DFT results

| Crystal | Space group | Method | Result |
|---|---|---|---|
| AgLi3Cs2Cl4I2 | P1, #1 | DFT-r2SCAN | average distance d_avg from Ag to the 2 nearest atoms 2.582 Å |
| AuAg3Fr4S4 | C2/m, #12 | DFT-r2SCAN | average distance d_avg from Ag to the 2 nearest atoms 2.365 Å; average distance d_avg from Au to the 2 nearest atoms 2.328 Å |
| Na3Ag2AuC6 | C2/m | DFT-r2SCAN | average distance d_avg from Ag to the 2 nearest atoms 2.036 Å; average distance d_avg from Au to the 2 nearest atoms 1.984 Å |
| Ag3ScY2O6 | C2/m, #12 | DFT-r2SCAN | average distance d_avg from Ag to the 2 nearest atoms 2.064 Å |
| BiAgO2 | C2/m, #12 | DFT-r2SCAN | average distance d_avg from Ag to the 2 nearest atoms 2.058 Å |
| AuAg2LiNa2C6 | C2, #5 | DFT-r2SCAN | average distance d_avg from Ag to the 2 nearest atoms 2.034 Å |
| Ag2AuSF2 | C2/c | DFT-PBEsol | average distance d_avg from Ag to the 2 nearest atoms 2.411 Å; average distance d_avg from Au to the 2 nearest atoms 2.197 Å |